Relaxed structures from a DFT study of interstitial C at the Lomer edge dislocation in Ge (Fd-3m)

They can include metastable forms and reference structures, such as a clean host or a free molecule. Learned potentials proposed many of the starting structures, and made any amorphous part.

The defect in the dipole's cell (CGe560, charge +1, net moment 1 μB), relaxed in r2SCAN:
561
Lattice="19.962 -20.1924 -2.0262 19.9653 20.1924 1.9898 0 0 16.0607" pbc="T T T"
Ge 20.002 -18.031 -0.018
Ge 18.11 -16.553 -0.018
Ge 22.122 -16.593 -0.021
Ge 20.475 -12.276 -0.019
Ge 24.492 -12.28 -0.024
Ge 16.572 -12.21 -0.014
Ge 12.639 -12.086 -0.012
Ge 26.565 -10.863 -0.026
Ge 14.647 -10.765 -0.013
Ge 18.548 -10.795 -0.016
Ge 22.49 -10.83 -0.022
Ge 10.639 -10.744 -0.01
Ge 8.649 -6.754 -0.008
Ge 12.645 -6.76 -0.011
Ge 16.519 -6.607 -0.013
Ge 20.394 -6.499 -0.02
Ge 24.431 -6.471 -0.026
Ge 28.568 -6.338 -0.031
Ge 32.673 -6.331 -0.032
Ge 10.648 -5.461 -0.01
Ge 14.512 -5.256 -0.012
Ge 6.786 -5.247 -0.007
Ge 18.36 -5.058 -0.017
Ge 22.342 -5.05 -0.023
Ge 26.414 -4.988 -0.033
Ge 34.816 -4.959 -0.033
Ge 30.623 -4.814 -0.037
Ge 9.408 -1.298 -0.009
Ge 11.903 -1.3 -0.009
Ge 5.633 -0.812 -0.003
Ge 15.681 -0.813 -0.012
Ge 1.592 -0.737 -0.001
Ge 19.736 -0.735 -0.007
Ge 23.755 -0.739 -0.019
Ge 37.471 -0.687 -0.034
Ge 33.354 -0.557 -0.03
Ge 19.662 -19.441 1.989
Ge 22.317 -15.16 1.986
Ge 18.33 -15.136 1.988
Ge 20.374 -13.705 1.986
Ge 24.413 -13.746 1.983
Ge 16.496 -13.582 1.991
Ge 10.642 -9.41 1.999
Ge 14.653 -9.424 1.994
Ge 18.553 -9.4 1.991
Ge 22.495 -9.378 1.985
Ge 26.57 -9.36 1.982
Ge 30.614 -9.353 1.979
Ge 8.633 -8.082 2.001
Ge 12.657 -8.09 1.996
Ge 16.582 -7.98 1.994
Ge 20.486 -7.926 1.989
Ge 24.502 -7.935 1.984
Ge 28.587 -7.85 1.981
Ge 10.652 -4.162 1.998
Ge 6.876 -3.887 2
Ge 14.43 -3.895 1.996
Ge 18.185 -3.639 1.99
Ge 22.167 -3.619 1.986
Ge 26.3 -3.538 1.982
Ge 34.947 -3.498 1.976
Ge 30.64 -3.295 1.979
Ge 8.881 -2.585 1.998
Ge 12.426 -2.591 1.997
Ge 5.192 -2.208 2.003
Ge 16.113 -2.215 1.992
Ge 20.072 -2.161 1.99
Ge 24.104 -2.156 1.986
Ge 28.3 -2.052 1.982
Ge 37.137 -2.108 1.972
Ge 32.969 -1.983 1.976
Ge 25.816 1.57 1.981
Ge 8.273 1.975 2.001
Ge 13.047 1.975 1.994
Ge 4.085 2.116 2.005
Ge 17.253 2.125 1.99
Ge 21.357 2.201 1.988
Ge 35.978 2.225 1.974
Ge 28.542 2.499 1.981
Ge 32.246 2.635 1.979
Ge 10.655 3.239 1.998
C 24.909 3.23 1.985
Ge 6.292 3.495 2.001
Ge 15.027 3.497 1.994
Ge 19.185 3.613 1.99
Ge 23.107 3.876 1.987
Ge 34.288 3.914 1.977
Ge 30.377 4.13 1.98
Ge 26.577 4.198 1.985
Ge 8.62 7.816 1.999
Ge 12.676 7.819 1.996
Ge 16.759 7.925 1.993
Ge 20.754 7.957 1.988
Ge 24.662 8.02 1.984
Ge 28.585 8.137 1.982
Ge 10.648 9.32 1.998
Ge 14.686 9.339 1.995
Ge 18.745 9.395 1.991
Ge 22.685 9.431 1.985
Ge 26.586 9.462 1.983
Ge 24.737 13.605 1.984
Ge 16.829 13.745 1.993
Ge 20.859 13.718 1.989
Ge 18.915 15.17 1.99
Ge 22.897 15.151 1.987
Ge 20.032 -18.034 3.996
Ge 18.152 -16.551 3.996
Ge 22.139 -16.592 3.993
Ge 20.475 -12.277 3.995
Ge 24.492 -12.281 3.991
Ge 16.571 -12.212 3.999
Ge 12.631 -12.099 3.993
Ge 26.566 -10.863 3.989
Ge 14.641 -10.775 3.995
Ge 18.547 -10.796 3.998
Ge 22.489 -10.831 3.992
Ge 10.645 -10.738 4.012
Ge 8.65 -6.755 4.009
Ge 12.645 -6.761 4.004
Ge 16.519 -6.606 4.001
Ge 20.395 -6.5 3.996
Ge 24.431 -6.471 3.994
Ge 28.568 -6.338 3.992
Ge 32.673 -6.331 3.989
Ge 10.649 -5.461 4.006
Ge 14.512 -5.257 4.003
Ge 6.786 -5.247 4.008
Ge 18.361 -5.058 3.997
Ge 22.342 -5.05 3.997
Ge 26.414 -4.988 3.998
Ge 34.816 -4.959 3.985
Ge 30.623 -4.814 3.995
Ge 9.408 -1.297 4.005
Ge 11.904 -1.299 4.003
Ge 5.633 -0.81 4.01
Ge 15.681 -0.812 3.996
Ge 1.591 -0.736 4.011
Ge 19.736 -0.736 3.987
Ge 23.757 -0.737 3.991
Ge 37.47 -0.686 3.978
Ge 33.354 -0.556 3.982
Ge 7.865 0.561 4.008
Ge 13.446 0.56 4.001
Ge 3.751 0.699 4.012
Ge 17.566 0.7 3.995
Ge 21.631 0.762 3.989
Ge 35.584 0.821 3.983
Ge 29.331 1.285 3.998
Ge 31.819 1.318 3.981
Ge 10.649 4.771 4.005
Ge 6.428 4.955 4.008
Ge 14.867 4.957 4.001
Ge 18.93 5.045 3.997
Ge 22.85 5.168 4.042
Ge 34.447 5.268 3.983
Ge 30.556 5.458 3.979
Ge 8.591 6.299 4.006
Ge 12.702 6.3 4.003
Ge 16.833 6.456 3.999
Ge 20.819 6.562 4.021
Ge 24.702 6.69 4.025
Ge 28.615 6.834 4.009
Ge 32.569 6.754 3.97
Ge 14.692 10.841 4.003
Ge 18.753 10.84 4.003
Ge 22.692 10.822 3.996
Ge 26.591 10.795 3.994
Ge 24.665 12.238 3.993
Ge 12.677 12.348 4.004
Ge 16.749 12.281 4.002
Ge 20.76 12.294 3.997
Ge 19.096 16.602 3.999
Ge 23.082 16.566 3.996
Ge 21.2 18.047 3.995
Ge 27.983 -0.718 4.07
Ge 26.728 5.375 4.095
Ge 25.801 0.561 4.186
Ge 19.674 -19.439 6.005
Ge 22.323 -15.16 6.001
Ge 18.341 -15.134 6.004
Ge 20.381 -13.703 6.002
Ge 24.417 -13.746 5.998
Ge 16.505 -13.582 6.007
Ge 10.646 -9.407 6.02
Ge 14.651 -9.429 6.004
Ge 18.552 -9.403 6.006
Ge 22.493 -9.381 6
Ge 26.569 -9.362 5.998
Ge 30.614 -9.355 5.996
Ge 8.636 -8.08 6.019
Ge 12.66 -8.088 6.013
Ge 16.58 -7.984 6.005
Ge 20.484 -7.927 6.004
Ge 24.5 -7.939 6
Ge 28.587 -7.853 5.999
Ge 10.653 -4.159 6.011
Ge 6.876 -3.884 6.013
Ge 14.431 -3.892 6.008
Ge 18.186 -3.635 6.001
Ge 22.164 -3.616 6.003
Ge 26.295 -3.532 6.011
Ge 34.948 -3.493 5.991
Ge 30.654 -3.305 6.022
Ge 8.881 -2.584 6.012
Ge 12.427 -2.588 6.011
Ge 5.193 -2.205 6.018
Ge 16.113 -2.211 6.005
Ge 20.07 -2.15 6.001
Ge 24.092 -2.142 6.019
Ge 37.139 -2.104 5.987
Ge 32.975 -1.975 5.997
Ge 8.274 1.975 6.016
Ge 13.028 1.973 6.008
Ge 4.097 2.116 6.019
Ge 17.203 2.114 6.003
Ge 21.222 2.155 6.001
Ge 25.172 2.204 5.989
Ge 36.043 2.22 5.988
Ge 28.829 2.585 6.006
Ge 32.364 2.601 5.989
Ge 10.649 3.236 6.012
Ge 6.297 3.495 6.016
Ge 15 3.495 6.008
Ge 19.115 3.606 6.002
Ge 23.085 3.652 5.98
Ge 26.836 3.899 6.014
Ge 34.367 3.906 5.989
Ge 30.589 4.173 5.998
Ge 8.62 7.815 6.014
Ge 12.677 7.817 6.011
Ge 16.76 7.922 6.01
Ge 20.75 7.966 6.027
Ge 24.657 8.043 6.032
Ge 28.592 8.147 6.021
Ge 10.648 9.319 6.013
Ge 14.687 9.337 6.01
Ge 18.741 9.398 6.018
Ge 22.678 9.443 6.013
Ge 26.59 9.469 6.01
Ge 24.738 13.606 6.001
Ge 16.829 13.745 6.011
Ge 20.859 13.718 6.006
Ge 18.915 15.17 6.006
Ge 22.898 15.152 6.003
Ge 28.325 -2.079 6.075
Ge 20.038 -18.033 8.012
Ge 22.143 -16.591 8.009
Ge 18.159 -16.549 8.012
Ge 20.477 -12.277 8.011
Ge 24.493 -12.282 8.007
Ge 16.574 -12.213 8.016
Ge 12.647 -12.084 8.019
Ge 26.566 -10.866 8.005
Ge 10.641 -10.752 8.021
Ge 14.652 -10.763 8.018
Ge 18.549 -10.797 8.014
Ge 22.49 -10.832 8.008
Ge 12.649 -6.756 8.018
Ge 8.654 -6.746 8.022
Ge 16.517 -6.61 8.015
Ge 20.392 -6.499 8.01
Ge 24.426 -6.476 8.01
Ge 28.566 -6.338 8.008
Ge 32.677 -6.338 8.01
Ge 10.653 -5.456 8.02
Ge 14.515 -5.252 8.017
Ge 6.788 -5.242 8.022
Ge 18.358 -5.059 8.011
Ge 22.34 -5.05 8.013
Ge 26.405 -4.992 8.015
Ge 34.813 -4.955 7.999
Ge 30.629 -4.825 8.021
Ge 9.406 -1.299 8.021
Ge 11.899 -1.302 8.02
Ge 5.636 -0.811 8.026
Ge 15.664 -0.817 8.014
Ge 1.599 -0.737 8.028
Ge 19.698 -0.747 8.012
Ge 23.736 -0.705 8.011
Ge 37.485 -0.688 7.995
Ge 27.849 -0.58 8.013
Ge 33.383 -0.555 8.002
Ge 7.866 0.562 8.024
Ge 13.436 0.56 8.016
Ge 3.756 0.7 8.028
Ge 17.542 0.698 8.012
Ge 21.583 0.747 8.01
Ge 25.612 0.81 8.009
Ge 35.608 0.826 7.997
Ge 29.364 1.3 8.011
Ge 31.853 1.314 8.002
Ge 10.65 4.769 8.02
Ge 6.431 4.954 8.024
Ge 14.867 4.955 8.016
Ge 18.931 5.037 8.012
Ge 22.91 5.063 8.002
Ge 26.739 5.279 8.011
Ge 34.458 5.268 7.998
Ge 30.598 5.477 8.004
Ge 8.593 6.298 8.021
Ge 12.703 6.299 8.018
Ge 16.837 6.452 8.015
Ge 20.865 6.503 8.009
Ge 24.731 6.628 8.008
Ge 28.607 6.783 8.006
Ge 32.594 6.776 8
Ge 14.693 10.839 8.02
Ge 18.752 10.842 8.024
Ge 22.69 10.829 8.02
Ge 26.594 10.8 8.018
Ge 24.666 12.241 8.012
Ge 12.677 12.346 8.022
Ge 16.748 12.282 8.021
Ge 20.758 12.298 8.017
Ge 19.096 16.606 8.012
Ge 23.083 16.571 8.009
Ge 21.2 18.05 8.009
Ge 19.674 -19.439 10.02
Ge 22.323 -15.16 10.018
Ge 18.34 -15.134 10.022
Ge 20.381 -13.703 10.019
Ge 24.416 -13.746 10.014
Ge 16.504 -13.582 10.025
Ge 10.647 -9.406 10.021
Ge 14.652 -9.427 10.03
Ge 18.551 -9.402 10.022
Ge 22.49 -9.383 10.016
Ge 26.568 -9.365 10.013
Ge 30.616 -9.358 10.01
Ge 8.636 -8.079 10.025
Ge 12.661 -8.087 10.024
Ge 16.581 -7.98 10.027
Ge 20.484 -7.927 10.019
Ge 24.497 -7.944 10.015
Ge 28.586 -7.857 10.011
Ge 10.651 -4.16 10.029
Ge 6.875 -3.885 10.03
Ge 14.427 -3.895 10.027
Ge 18.177 -3.641 10.019
Ge 22.16 -3.61 10.016
Ge 26.276 -3.518 10.013
Ge 34.949 -3.494 10.007
Ge 30.623 -3.265 10.009
Ge 8.88 -2.585 10.029
Ge 12.425 -2.589 10.028
Ge 5.193 -2.205 10.034
Ge 16.107 -2.213 10.023
Ge 20.058 -2.158 10.02
Ge 24.082 -2.128 10.016
Ge 37.142 -2.104 10.003
Ge 28.249 -1.998 10.013
Ge 32.976 -1.976 10.007
Ge 8.275 1.974 10.032
Ge 13.025 1.973 10.025
Ge 4.099 2.116 10.036
Ge 17.197 2.114 10.021
Ge 21.216 2.157 10.017
Ge 25.159 2.216 10.014
Ge 36.052 2.223 10.004
Ge 28.828 2.597 10.011
Ge 32.376 2.604 10.01
Ge 10.648 3.236 10.028
Ge 6.299 3.495 10.031
Ge 14.997 3.495 10.025
Ge 19.111 3.604 10.021
Ge 23.088 3.647 10.017
Ge 26.829 3.908 10.013
Ge 34.376 3.91 10.008
Ge 30.598 4.172 10.01
Ge 8.621 7.813 10.029
Ge 12.679 7.815 10.027
Ge 16.765 7.917 10.023
Ge 20.773 7.929 10.019
Ge 24.666 8 10.015
Ge 28.592 8.117 10.012
Ge 10.65 9.316 10.028
Ge 14.692 9.332 10.024
Ge 18.758 9.378 10.022
Ge 22.693 9.419 10.016
Ge 26.591 9.444 10.014
Ge 24.737 13.614 10.013
Ge 20.856 13.728 10.019
Ge 16.826 13.752 10.023
Ge 18.912 15.177 10.02
Ge 22.896 15.158 10.017
Ge 20.032 -18.034 12.029
Ge 18.152 -16.551 12.029
Ge 22.139 -16.592 12.025
Ge 20.473 -12.278 12.029
Ge 24.491 -12.282 12.023
Ge 16.57 -12.212 12.033
Ge 12.63 -12.099 12.045
Ge 26.565 -10.866 12.021
Ge 14.64 -10.774 12.04
Ge 18.546 -10.796 12.031
Ge 22.488 -10.833 12.025
Ge 10.644 -10.738 12.029
Ge 8.65 -6.754 12.036
Ge 12.645 -6.76 12.034
Ge 16.519 -6.604 12.034
Ge 20.392 -6.498 12.025
Ge 24.427 -6.475 12.018
Ge 28.567 -6.338 12.013
Ge 32.677 -6.338 12.006
Ge 10.649 -5.461 12.036
Ge 14.511 -5.255 12.035
Ge 6.786 -5.246 12.037
Ge 18.36 -5.054 12.031
Ge 22.34 -5.05 12.02
Ge 26.406 -4.992 12.011
Ge 34.816 -4.958 12.012
Ge 30.63 -4.824 11.998
Ge 9.406 -1.299 12.037
Ge 11.899 -1.301 12.037
Ge 5.636 -0.811 12.042
Ge 15.664 -0.816 12.031
Ge 1.599 -0.737 12.044
Ge 19.698 -0.748 12.029
Ge 23.736 -0.705 12.022
Ge 37.485 -0.687 12.011
Ge 27.849 -0.581 12.013
Ge 33.383 -0.556 12.012
Ge 7.866 0.561 12.04
Ge 13.435 0.561 12.033
Ge 3.756 0.7 12.043
Ge 17.542 0.698 12.029
Ge 21.583 0.747 12.024
Ge 25.612 0.809 12.02
Ge 35.607 0.826 12.011
Ge 29.364 1.299 12.01
Ge 31.853 1.314 12.017
Ge 10.65 4.769 12.036
Ge 6.431 4.954 12.04
Ge 14.867 4.955 12.033
Ge 18.931 5.038 12.029
Ge 22.91 5.062 12.031
Ge 26.739 5.279 12.015
Ge 34.458 5.268 12.018
Ge 30.598 5.477 12.016
Ge 8.593 6.297 12.037
Ge 12.703 6.298 12.035
Ge 16.837 6.453 12.032
Ge 20.865 6.503 12.029
Ge 24.731 6.628 12.021
Ge 28.607 6.784 12.019
Ge 32.594 6.775 12.017
Ge 14.697 10.832 12.032
Ge 18.752 10.843 12.02
Ge 22.691 10.829 12.012
Ge 26.594 10.801 12.01
Ge 24.666 12.241 12.016
Ge 12.684 12.334 12.034
Ge 16.748 12.283 12.026
Ge 20.758 12.299 12.021
Ge 19.098 16.605 12.03
Ge 23.083 16.57 12.026
Ge 21.202 18.05 12.026
Ge 19.663 -19.441 14.035
Ge 22.316 -15.161 14.034
Ge 18.328 -15.136 14.038
Ge 20.373 -13.705 14.036
Ge 24.412 -13.746 14.031
Ge 16.496 -13.581 14.041
Ge 10.642 -9.409 14.042
Ge 14.653 -9.423 14.04
Ge 18.552 -9.401 14.037
Ge 22.493 -9.38 14.031
Ge 26.569 -9.362 14.027
Ge 30.614 -9.354 14.023
Ge 8.632 -8.082 14.044
Ge 12.657 -8.09 14.042
Ge 16.582 -7.979 14.04
Ge 20.485 -7.926 14.034
Ge 24.5 -7.938 14.028
Ge 28.587 -7.852 14.023
Ge 10.652 -4.161 14.044
Ge 6.875 -3.887 14.046
Ge 14.43 -3.893 14.043
Ge 18.186 -3.633 14.04
Ge 22.163 -3.617 14.029
Ge 26.295 -3.532 14.014
Ge 34.949 -3.495 14.021
Ge 30.655 -3.305 13.997
Ge 8.88 -2.586 14.044
Ge 12.426 -2.589 14.044
Ge 5.193 -2.207 14.049
Ge 16.112 -2.211 14.039
Ge 20.07 -2.149 14.041
Ge 24.091 -2.143 14.014
Ge 28.326 -2.079 13.951
Ge 37.14 -2.105 14.017
Ge 32.976 -1.976 14.016
Ge 8.274 1.975 14.048
Ge 13.028 1.973 14.041
Ge 17.203 2.114 14.038
Ge 21.221 2.156 14.034
Ge 25.172 2.203 14.04
Ge 36.043 2.22 14.021
Ge 28.828 2.585 14.015
Ge 32.363 2.601 14.03
Ge 10.649 3.236 14.045
Ge 6.297 3.494 14.047
Ge 15 3.495 14.042
Ge 19.114 3.606 14.039
Ge 26.835 3.898 14.012
Ge 34.366 3.906 14.026
Ge 30.588 4.172 14.023
Ge 8.62 7.814 14.045
Ge 12.678 7.815 14.042
Ge 16.761 7.92 14.038
Ge 20.75 7.966 14.01
Ge 24.657 8.043 13.997
Ge 28.591 8.147 14.004
Ge 10.648 9.317 14.044
Ge 14.689 9.334 14.042
Ge 18.74 9.399 14.025
Ge 22.678 9.443 14.018
Ge 26.589 9.469 14.017
Ge 24.738 13.606 14.027
Ge 16.83 13.746 14.037
Ge 20.86 13.719 14.033
Ge 18.916 15.171 14.035
Ge 22.898 15.153 14.032
Ge 4.096 2.115 14.052
Ge 23.086 3.652 14.054
Ge 25.8 0.557 15.84
Ge 26.726 5.372 15.933
Ge 27.984 -0.719 15.955
Ge 13.446 0.56 16.048
Ge 17.566 0.699 16.046
Ge 21.632 0.763 16.047
Ge 35.584 0.821 16.025
Ge 29.33 1.284 16.023
Ge 31.819 1.317 16.038
Ge 14.867 4.957 16.049
Ge 18.93 5.045 16.044
Ge 22.85 5.168 15.991
Ge 34.446 5.269 16.032
Ge 30.555 5.457 16.042
Ge 16.833 6.455 16.049
Ge 20.819 6.562 16.017
Ge 24.702 6.69 16.004
Ge 28.614 6.832 16.016
Ge 32.567 6.754 16.047
Ge 14.692 10.84 16.047
Ge 18.753 10.84 16.041
Ge 22.692 10.822 16.036
Ge 26.591 10.795 16.033
Ge 24.665 12.238 16.035
Ge 12.677 12.347 16.046
Ge 16.749 12.281 16.045
Ge 20.76 12.294 16.04
Ge 19.097 16.604 16.044
Ge 23.083 16.567 16.041
Ge 21.201 18.048 16.041
Ge 7.865 0.561 16.055
Ge 3.751 0.699 16.058
Ge 10.649 4.771 16.051
Ge 6.428 4.954 16.055
Ge 8.591 6.298 16.053
Ge 12.702 6.299 16.051
